Simulation summary

Calculations on RuTiTe in F-43m with r2SCAN yield a lattice constant a of 6.106 Å, a density of 8.069 g/cm³, a mean distance to the nearest neighbour of 2.644 Å, a shortest distance from Ru to its first shell of neighbours of 2.644 Å and a longest distance from Ru to its first shell of neighbours of 2.644 Å.